DFT results

We ran DFT (PBEsol) on trigonal Al₈NAs₄Sb₃ (space group P3m1) and found that its E_form is -0.2 eV atom⁻¹.
When trigonal Al₂SrSi₂ (space group P3̄m1) is calculated with DFT (PBEsol), the E_form is -0.3 eV atom⁻¹.